First-principles data

Within rev-vdW-DF2, SiHCl3 adsorbed on Si-terminated MnP-type RhSi(011) (axes b < a < c) precovered with 3.8 PF3 per nm² (1.58 nm² cell) is found to have a max. Cl-Si bond length (adsorbate) of 2.05 Å and an internal Si-H bond length of the adsorbate of 1.48 Å.